Relaxed structures from a DFT study of these cases, among others:
- the reaction 1/2 O2(g) → O(surface) on initially bare Cu(111), after adsorbing 1.5 O per nm²
- the reaction O(g) → O(surface) on initially bare Cu(111), after adsorbing 1.5 O per nm²
- the reaction H2O(g) → O(surface) + H2(g) on initially bare Cu(111), after adsorbing 1.5 O per nm²
- the removal of one surface atom as Cu(g) on initially bare Cu(111), after adsorbing 1.5 O per nm²
- the removal of one surface atom as CuO(g) on initially bare Cu(111), after adsorbing 1.5 O per nm²
- the removal of one surface atom as Cu(g) on bare Cu(111)
- the reaction 1/2 O2(g) → O(surface) on initially bare Cu(111), after adsorbing 4.6 O per nm²
- the reaction O(g) → O(surface) on initially bare Cu(111), after adsorbing 4.6 O per nm²

They can include metastable forms and reference structures, such as a clean host or a free molecule. Learned potentials proposed many of the starting structures, and made any amorphous part.

The surface at one coverage (Cu60O), relaxed in r2SCAN+rVV10 with the first 24 atoms held:
61
Lattice="8.7209 0 0 -4.3605 7.5525 0 0 0 28" pbc="T T F"
Cu 2.907 0 2
Cu 7.267 0 2
Cu 0.727 1.259 2
Cu 5.087 1.259 2
Cu -1.454 2.518 2
Cu 2.907 2.518 2
Cu 0.727 3.776 2
Cu 5.087 3.776 2
Cu -1.454 5.035 2
Cu 2.907 5.035 2
Cu -3.634 6.294 2
Cu 0.727 6.294 2
Cu 1.454 0 4.056
Cu 5.814 0 4.056
Cu -0.727 1.259 4.056
Cu 3.634 1.259 4.056
Cu 1.453 2.518 4.056
Cu 5.814 2.518 4.056
Cu -0.727 3.776 4.056
Cu 3.634 3.776 4.056
Cu -2.907 5.035 4.056
Cu 1.453 5.035 4.056
Cu -0.727 6.294 4.056
Cu 3.634 6.294 4.056
Cu 8.718 -0.001 6.104
Cu 2.173 1.256 6.102
Cu 6.542 1.256 6.104
Cu -0.003 2.512 6.11
Cu 4.349 2.513 6.107
Cu 2.174 3.77 6.103
Cu 6.542 3.768 6.102
Cu -0.002 5.026 6.103
Cu 4.357 5.032 6.103
Cu -2.178 6.282 6.106
Cu 2.181 6.296 6.107
Cu -0.001 7.548 6.103
Cu 5.089 1.251 8.136
Cu 5.088 3.767 8.136
Cu 2.898 5.022 8.137
Cu 0.719 6.28 8.137
Cu 5.079 6.291 8.136
Cu -1.462 7.549 8.136
Cu 7.271 0.006 8.176
Cu 0.718 1.257 8.172
Cu 2.884 2.509 8.176
Cu 7.27 2.509 8.172
Cu 0.718 3.761 8.172
Cu -1.45 5.011 8.176
Cu 3.647 1.245 10.173
Cu 5.775 2.511 10.163
Cu 3.647 3.779 10.173
Cu 5.795 5.04 10.173
Cu 1.467 5.059 10.165
Cu -0.732 6.307 10.173
Cu 3.629 6.268 10.175
Cu -2.894 7.516 10.163
Cu 1.433 7.536 10.175
Cu 7.949 1.182 10.278
Cu 1.529 2.512 10.277
Cu -0.77 3.839 10.277
O -0.005 2.51 11.345

The surface at one coverage (Cu60O3), relaxed in r2SCAN+rVV10 with the first 24 atoms held:
63
Lattice="8.7209 0 0 -4.3605 7.5525 0 0 0 28" pbc="T T F"
Cu 2.907 0 2
Cu 7.267 0 2
Cu 0.727 1.259 2
Cu 5.087 1.259 2
Cu -1.454 2.518 2
Cu 2.907 2.518 2
Cu 0.727 3.776 2
Cu 5.087 3.776 2
Cu -1.454 5.035 2
Cu 2.907 5.035 2
Cu -3.634 6.294 2
Cu 0.727 6.294 2
Cu 1.454 0 4.056
Cu 5.814 0 4.056
Cu -0.727 1.259 4.056
Cu 3.634 1.259 4.056
Cu 1.453 2.518 4.056
Cu 5.814 2.518 4.056
Cu -0.727 3.776 4.056
Cu 3.634 3.776 4.056
Cu -2.907 5.035 4.056
Cu 1.453 5.035 4.056
Cu -0.727 6.294 4.056
Cu 3.634 6.294 4.056
Cu 0.001 0.001 6.105
Cu 2.169 1.254 6.106
Cu 6.538 1.254 6.1
Cu 0.001 2.506 6.106
Cu 4.361 2.519 6.105
Cu 2.177 3.772 6.1
Cu 6.53 3.771 6.106
Cu 0 5.036 6.105
Cu 4.361 5.023 6.106
Cu -2.183 6.289 6.1
Cu 2.169 6.289 6.106
Cu 0.001 7.541 6.106
Cu 5.089 1.251 8.134
Cu 2.898 2.515 8.134
Cu 7.259 2.504 8.135
Cu 0.728 3.768 8.134
Cu -1.462 5.033 8.134
Cu 2.898 5.021 8.135
Cu 5.089 6.286 8.134
Cu -1.462 7.539 8.135
Cu 2.898 7.55 8.134
Cu 0.721 1.25 8.218
Cu 5.081 3.768 8.218
Cu 0.721 6.285 8.218
Cu 3.629 1.252 10.092
Cu -0.732 3.77 10.092
Cu 3.629 6.287 10.092
Cu 1.423 0.037 10.259
Cu -0.68 1.251 10.259
Cu 1.422 2.465 10.257
Cu 5.783 2.555 10.259
Cu 3.68 3.769 10.259
Cu 5.782 4.982 10.257
Cu 1.423 5.072 10.26
Cu -0.68 6.287 10.26
Cu 1.422 7.5 10.257
O 6.535 1.25 11.344
O 2.174 3.767 11.344
O -2.187 6.285 11.344

The surface at one coverage (Cu60O4), relaxed in r2SCAN+rVV10 with the first 24 atoms held:
64
Lattice="8.7209 0 0 -4.3605 7.5525 0 0 0 28" pbc="T T F"
Cu 2.907 0 2
Cu 7.267 0 2
Cu 0.727 1.259 2
Cu 5.087 1.259 2
Cu -1.454 2.518 2
Cu 2.907 2.518 2
Cu 0.727 3.776 2
Cu 5.087 3.776 2
Cu -1.454 5.035 2
Cu 2.907 5.035 2
Cu -3.634 6.294 2
Cu 0.727 6.294 2
Cu 1.454 0 4.056
Cu 5.814 0 4.056
Cu -0.727 1.259 4.056
Cu 3.634 1.259 4.056
Cu 1.453 2.518 4.056
Cu 5.814 2.518 4.056
Cu -0.727 3.776 4.056
Cu 3.634 3.776 4.056
Cu -2.907 5.035 4.056
Cu 1.453 5.035 4.056
Cu -0.727 6.294 4.056
Cu 3.634 6.294 4.056
Cu 2.18 1.251 6.1
Cu 6.538 1.255 6.106
Cu -0.005 2.509 6.109
Cu 4.357 2.511 6.108
Cu 2.178 3.772 6.106
Cu 6.534 3.772 6.1
Cu -0.003 5.031 6.106
Cu 4.361 5.027 6.1
Cu -2.184 6.287 6.108
Cu 2.175 6.285 6.109
Cu -0.007 7.549 6.1
Cu 4.359 7.548 6.106
Cu 7.269 0.002 8.136
Cu 5.082 1.237 8.148
Cu 2.89 2.502 8.148
Cu 0.728 3.779 8.136
Cu -1.459 5.013 8.148
Cu 5.071 6.279 8.148
Cu 0.737 1.255 8.174
Cu 7.258 2.525 8.174
Cu 5.077 3.759 8.161
Cu 2.917 5.031 8.173
Cu 0.718 6.301 8.174
Cu -1.464 7.535 8.161
Cu 1.43 0.034 10.225
Cu 3.602 1.204 10.173
Cu -0.715 1.281 10.205
Cu 1.455 2.48 10.234
Cu 5.854 2.515 10.225
Cu -0.761 3.759 10.234
Cu 3.61 3.81 10.225
Cu 5.782 4.98 10.173
Cu 1.466 5.058 10.204
Cu -0.687 6.291 10.225
Cu 3.636 6.256 10.233
Cu 1.419 7.536 10.234
O 4.337 2.478 11.305
O -2.204 6.254 11.305
O 7.276 0.016 11.352
O 0.736 3.793 11.352

The surface at one coverage (Cu60O4), relaxed in r2SCAN+rVV10 with the first 24 atoms held:
64
Lattice="8.7209 0 0 -4.3605 7.5525 0 0 0 28" pbc="T T F"
Cu 2.907 0 2
Cu 7.267 0 2
Cu 0.727 1.259 2
Cu 5.087 1.259 2
Cu -1.454 2.518 2
Cu 2.907 2.518 2
Cu 0.727 3.776 2
Cu 5.087 3.776 2
Cu -1.454 5.035 2
Cu 2.907 5.035 2
Cu -3.634 6.294 2
Cu 0.727 6.294 2
Cu 1.454 0 4.056
Cu 5.814 0 4.056
Cu -0.727 1.259 4.056
Cu 3.634 1.259 4.056
Cu 1.453 2.518 4.056
Cu 5.814 2.518 4.056
Cu -0.727 3.776 4.056
Cu 3.634 3.776 4.056
Cu -2.907 5.035 4.056
Cu 1.453 5.035 4.056
Cu -0.727 6.294 4.056
Cu 3.634 6.294 4.056
Cu 2.208 1.245 6.104
Cu 6.534 1.242 6.082
Cu 0.008 2.515 6.083
Cu 4.348 2.522 6.102
Cu 2.173 3.778 6.124
Cu 6.529 3.779 6.082
Cu 0.01 5.032 6.101
Cu 4.352 5.022 6.124
Cu -2.191 6.319 6.104
Cu 2.186 6.287 6.123
Cu -0.025 7.525 6.103
Cu 4.354 7.535 6.101
Cu 0.767 1.189 8.071
Cu 5.01 1.244 8.069
Cu 7.263 2.512 8.075
Cu -1.427 5.095 8.07
Cu 7.29 0.006 8.201
Cu 2.847 2.542 8.175
Cu 5.081 3.74 8.201
Cu 0.698 3.785 8.202
Cu 2.901 5.029 8.236
Cu 5.084 6.222 8.175
Cu 0.778 6.32 8.172
Cu -1.455 7.545 8.362
Cu 6.268 1.342 10.012
Cu 0.053 2.228 10.014
Cu -1.973 3.96 10.014
Cu 3.621 1.473 10.228
Cu -0.528 6.19 10.228
Cu -3.083 7.414 10.232
Cu 2.074 3.738 10.342
Cu 4.432 4.959 10.34
Cu 2.199 6.393 10.339
O 3.872 3.177 11.169
O 0.809 5.106 11.17
O 4.03 6.796 11.172
Cu 7.826 0.871 11.795
Cu 5.562 2.838 11.794
Cu -0.325 3.811 11.798
O 7.259 2.506 12.459

The surface at one coverage (Cu60O6), relaxed in r2SCAN+rVV10 with the first 24 atoms held:
66
Lattice="8.7209 0 0 -4.3605 7.5525 0 0 0 28" pbc="T T F"
Cu 2.907 0 2
Cu 7.267 0 2
Cu 0.727 1.259 2
Cu 5.087 1.259 2
Cu -1.454 2.518 2
Cu 2.907 2.518 2
Cu 0.727 3.776 2
Cu 5.087 3.776 2
Cu -1.454 5.035 2
Cu 2.907 5.035 2
Cu -3.634 6.294 2
Cu 0.727 6.294 2
Cu 1.454 0 4.056
Cu 5.814 0 4.056
Cu -0.727 1.259 4.056
Cu 3.634 1.259 4.056
Cu 1.453 2.518 4.056
Cu 5.814 2.518 4.056
Cu -0.727 3.776 4.056
Cu 3.634 3.776 4.056
Cu -2.907 5.035 4.056
Cu 1.453 5.035 4.056
Cu -0.727 6.294 4.056
Cu 3.634 6.294 4.056
Cu 0.013 0 6.1
Cu 4.354 0.009 6.088
Cu 2.171 1.261 6.118
Cu 6.547 1.262 6.072
Cu 0.013 2.508 6.146
Cu 4.353 2.514 6.107
Cu 2.172 3.777 6.117
Cu 6.53 3.781 6.122
Cu -0.016 5.005 6.103
Cu 4.357 5.023 6.12
Cu -2.161 6.278 6.1
Cu 2.181 6.286 6.064
Cu 2.956 0.026 8.134
Cu 5.108 1.243 8.146
Cu -1.438 2.517 8.135
Cu 5.112 6.203 8.095
Cu 0.682 6.289 8.056
Cu 2.876 7.538 8.084
Cu 2.915 2.538 8.169
Cu 5.066 3.72 8.215
Cu 0.772 3.785 8.24
Cu -1.436 4.99 8.192
Cu 2.905 5.075 8.185
Cu 0.696 1.307 8.255
O -2.861 7.507 9.474
Cu 6.669 1.274 10.084
Cu 1.785 6.303 10.095
Cu 4.111 6.993 10.136
Cu 4.399 2.335 10.211
Cu 2.299 3.846 10.199
O -1.48 4.889 10.194
Cu -0.774 6.598 10.446
Cu -0.421 3.387 10.516
Cu 5.442 4.616 10.588
O 3.837 0.728 11.242
Cu 2.102 1.43 11.158
O 3.853 4.105 11.38
O 0.491 2.196 11.554
Cu 5.434 0.216 11.979
Cu 3.215 5.696 12.009
Cu 8.066 0.902 12.078
O 2.595 7.216 12.816

The surface at one coverage (Cu60O9, net moment 0.9 μB), relaxed in r2SCAN+rVV10 with the first 24 atoms held:
69
Lattice="8.7209 0 0 -4.3605 7.5525 0 0 0 28" pbc="T T F"
Cu 2.907 0 2
Cu 7.267 0 2
Cu 0.727 1.259 2
Cu 5.087 1.259 2
Cu -1.454 2.518 2
Cu 2.907 2.518 2
Cu 0.727 3.776 2
Cu 5.087 3.776 2
Cu -1.454 5.035 2
Cu 2.907 5.035 2
Cu -3.634 6.294 2
Cu 0.727 6.294 2
Cu 1.454 0 4.056
Cu 5.814 0 4.056
Cu -0.727 1.259 4.056
Cu 3.634 1.259 4.056
Cu 1.453 2.518 4.056
Cu 5.814 2.518 4.056
Cu -0.727 3.776 4.056
Cu 3.634 3.776 4.056
Cu -2.907 5.035 4.056
Cu 1.453 5.035 4.056
Cu -0.727 6.294 4.056
Cu 3.634 6.294 4.056
Cu -0.002 0.006 6.088
Cu 6.54 1.272 6.097
Cu 0.007 2.504 6.111
Cu 4.351 2.515 6.098
Cu -2.17 3.786 6.111
Cu 2.168 3.764 6.113
Cu 0.008 5.031 6.105
Cu 4.365 5.03 6.077
Cu -2.186 6.298 6.099
Cu 2.167 6.288 6.116
Cu -0.002 7.545 6.101
Cu 2.186 1.263 6.156
Cu 5.098 1.251 8.115
Cu 7.243 2.488 8.148
Cu 0.723 3.747 8.146
Cu 5.178 3.804 8.127
Cu -1.483 5.075 8.127
Cu 2.886 5.051 8.119
Cu 5.046 6.286 8.116
Cu 2.891 7.547 8.123
Cu 2.896 0.05 8.176
Cu 0.72 1.218 8.166
Cu 2.881 2.477 8.231
Cu 0.792 6.258 8.214
O 3.711 3.819 9.394
O -0.779 6.359 9.491
O -0.574 3.334 9.756
O 0.687 0.874 10.122
Cu 2.556 6.309 10.186
Cu 4.785 2.529 10.252
Cu 7.586 1.125 10.407
Cu 0.349 7.549 10.354
Cu -1.98 4.265 10.506
Cu 0.76 4.186 10.673
Cu -3.58 6.689 10.689
Cu 2.021 1.884 10.877
O 5.886 1.257 11.034
O 5.513 5.116 11.59
O 1.939 5.189 11.651
O 3.436 2.592 11.816
Cu 3.7 4.56 11.762
Cu 0.65 6.121 12.539
Cu 3.596 0.971 12.638
Cu -1.938 6.032 12.563
O -0.664 6.924 13.474

The surface at one coverage (Cu60O12, net moment 2.5 μB), relaxed in r2SCAN+rVV10 with the first 24 atoms held:
72
Lattice="8.7209 0 0 -4.3605 7.5525 0 0 0 28" pbc="T T F"
Cu 2.907 0 2
Cu 7.267 0 2
Cu 0.727 1.259 2
Cu 5.087 1.259 2
Cu -1.454 2.518 2
Cu 2.907 2.518 2
Cu 0.727 3.776 2
Cu 5.087 3.776 2
Cu -1.454 5.035 2
Cu 2.907 5.035 2
Cu -3.634 6.294 2
Cu 0.727 6.294 2
Cu 1.454 0 4.056
Cu 5.814 0 4.056
Cu -0.727 1.259 4.056
Cu 3.634 1.259 4.056
Cu 1.453 2.518 4.056
Cu 5.814 2.518 4.056
Cu -0.727 3.776 4.056
Cu 3.634 3.776 4.056
Cu -2.907 5.035 4.056
Cu 1.453 5.035 4.056
Cu -0.727 6.294 4.056
Cu 3.634 6.294 4.056
Cu 4.349 0.014 6.106
Cu 2.179 1.246 6.145
Cu 6.543 1.265 6.095
Cu -0.009 2.524 6.109
Cu 4.366 2.527 6.074
Cu 2.169 3.779 6.1
Cu 6.52 3.786 6.123
Cu -0.013 5.014 6.098
Cu 4.371 5.017 6.107
Cu -2.152 6.3 6.14
Cu 2.197 6.295 6.102
Cu -4.345 7.539 6.083
Cu 0.713 1.252 8.127
Cu 5.103 1.257 8.104
Cu 7.24 2.548 8.116
Cu 2.896 2.558 8.096
Cu 0.803 6.286 8.052
Cu 5.083 6.282 8.067
Cu 2.873 7.539 8.132
Cu 0.771 3.778 8.168
Cu -1.463 4.964 8.177
Cu 2.941 5.04 8.157
Cu 2.855 0.047 8.36
O 4.309 2.442 9.36
O -0.524 6.222 9.433
O 8.101 0.936 9.63
Cu 4.829 4.204 9.572
O -1.917 3.544 9.757
O 5.188 6.004 9.95
O 0.808 3.861 10.159
Cu 1.429 2.174 10.336
O 2.424 0.686 10.441
Cu 0.839 6.923 10.48
Cu 6.693 1.869 10.712
Cu 3.71 6.87 10.743
Cu 2.277 4.586 10.993
Cu -0.723 4.356 11.107
Cu 3.855 1.618 11.16
Cu -2.159 6.601 11.253
O 6.553 0.135 11.495
O 5.34 2.335 12.079
O 3.514 5.456 12.094
Cu 4.706 4.055 12.181
O -1.992 5.059 12.288
Cu 5.194 0.78 13.08
Cu -0.614 5.921 13.115
Cu 2.08 5.971 13.13
O 0.703 6.765 14.007

The surface at one coverage (Cu60O18, net moment 5.6 μB), relaxed in r2SCAN+rVV10 with the first 24 atoms held:
78
Lattice="8.7209 0 0 -4.3605 7.5525 0 0 0 28" pbc="T T F"
Cu 2.907 0 2
Cu 7.267 0 2
Cu 0.727 1.259 2
Cu 5.087 1.259 2
Cu -1.454 2.518 2
Cu 2.907 2.518 2
Cu 0.727 3.776 2
Cu 5.087 3.776 2
Cu -1.454 5.035 2
Cu 2.907 5.035 2
Cu -3.634 6.294 2
Cu 0.727 6.294 2
Cu 1.454 0 4.056
Cu 5.814 0 4.056
Cu -0.727 1.259 4.056
Cu 3.634 1.259 4.056
Cu 1.453 2.518 4.056
Cu 5.814 2.518 4.056
Cu -0.727 3.776 4.056
Cu 3.634 3.776 4.056
Cu -2.907 5.035 4.056
Cu 1.453 5.035 4.056
Cu -0.727 6.294 4.056
Cu 3.634 6.294 4.056
Cu -2.195 6.232 6.021
Cu 6.576 1.227 6.079
Cu 2.124 1.299 6.127
Cu -0.003 2.524 6.092
Cu 4.352 2.586 6.11
Cu -2.195 3.823 6.116
Cu 2.148 3.842 6.068
Cu 0.021 5.042 6.086
Cu 4.387 5.036 6.092
Cu 2.179 6.243 6.074
Cu -4.333 7.524 6.103
Cu 0.026 7.501 6.084
O 5.093 1.337 7.4
O -1.577 7.453 7.418
O 2.612 2.819 7.627
O -1.235 2.965 7.613
O 3.08 7.258 7.585
Cu 3.778 3.993 8.407
Cu -2.6 6.244 8.433
Cu -0.216 4.11 8.585
Cu 2.013 6.154 8.626
Cu 4.03 0.446 8.785
Cu 6.444 2.108 8.9
Cu 8.437 0.338 8.994
Cu 1.739 2.104 9.045
O 4.957 5.073 9.313
O 0.834 5.169 9.66
O 5.296 1.158 10.048
O -1.395 6.922 9.981
O 0.799 1.123 10.277
Cu 6.02 4.156 10.496
Cu 1.92 4.086 10.711
Cu 4.038 5.887 10.725
Cu -0.514 2.247 10.924
Cu 4.137 2.182 11.026
Cu 6.482 0.175 11.052
Cu -0.02 6.074 11.112
Cu 2.098 0.25 11.456
O -1.744 3.306 11.766
O 2.864 3.089 11.954
O 3.258 6.763 12.153
O -0.807 7.005 12.565
Cu -0.424 4.086 12.778
Cu 4.117 4.134 12.828
Cu 2.006 5.613 12.906
O 1.27 0.752 13.081
Cu 5.022 0.354 13.198
Cu 8.178 0.817 13.263
Cu 1.381 2.558 13.311
Cu -2.06 5.871 13.302
Cu 6.085 2.967 13.758
O 1.05 4.348 13.788
O 6.473 1.2 13.873
O 5.454 4.688 13.921

The surface at one coverage (Cu60O18, net moment 5.6 μB), relaxed in r2SCAN+rVV10 with the first 24 atoms held:
78
Lattice="8.7209 0 0 -4.3605 7.5525 0 0 0 28" pbc="T T F"
Cu 2.907 0 2
Cu 7.267 0 2
Cu 0.727 1.259 2
Cu 5.087 1.259 2
Cu -1.454 2.518 2
Cu 2.907 2.518 2
Cu 0.727 3.776 2
Cu 5.087 3.776 2
Cu -1.454 5.035 2
Cu 2.907 5.035 2
Cu -3.634 6.294 2
Cu 0.727 6.294 2
Cu 1.454 0 4.056
Cu 5.814 0 4.056
Cu -0.727 1.259 4.056
Cu 3.634 1.259 4.056
Cu 1.453 2.518 4.056
Cu 5.814 2.518 4.056
Cu -0.727 3.776 4.056
Cu 3.634 3.776 4.056
Cu -2.907 5.035 4.056
Cu 1.453 5.035 4.056
Cu -0.727 6.294 4.056
Cu 3.634 6.294 4.056
Cu -2.225 6.305 6.047
Cu -0.012 7.537 5.989
Cu 0.026 0.004 6.114
Cu 2.136 1.233 6.093
Cu 6.587 1.213 6.056
Cu 0.028 2.511 6.063
Cu 4.393 2.509 6.134
Cu 2.156 3.826 6.115
Cu 0.042 5.01 6.13
Cu 2.175 6.275 6.051
Cu 6.513 3.817 6.161
Cu 4.395 5.01 6.184
O 5.182 1.053 7.438
O -0.809 6.277 7.419
O 2.739 2.534 7.511
O -1.239 2.698 7.556
O 3.47 6.416 7.555
Cu -2.157 5.453 8.426
Cu 3.992 3.498 8.479
Cu -0.071 3.593 8.646
Cu 2.264 5.51 8.625
Cu -0.007 7.407 8.777
Cu 1.961 1.591 8.866
Cu 6.654 1.661 8.872
Cu 4.4 7.287 8.888
O 5.224 4.545 9.372
O 1.083 4.578 9.703
O 5.601 0.622 10.026
O -1.1 6.374 9.973
O 1.096 0.594 10.141
Cu 6.296 3.626 10.548
Cu 2.214 3.511 10.711
Cu -0.221 1.706 10.819
Cu 4.329 5.377 10.771
Cu 4.44 1.636 11.009
Cu 2.398 7.189 11.049
Cu 0.263 5.535 11.137
Cu -1.992 7.277 11.393
O -1.433 2.719 11.75
O 3.174 2.537 11.951
O 3.52 6.245 12.175
O -0.528 6.51 12.552
Cu -0.141 3.524 12.775
Cu 4.425 3.598 12.809
Cu 2.279 5.076 12.91
O 1.528 0.228 13.004
Cu 8.446 0.307 13.249
Cu 0.944 7.397 13.199
Cu 1.67 2.022 13.284
Cu -1.761 5.348 13.266
Cu 6.379 2.44 13.779
O 1.332 3.802 13.784
O 6.754 0.674 13.9
O 5.76 4.167 13.899
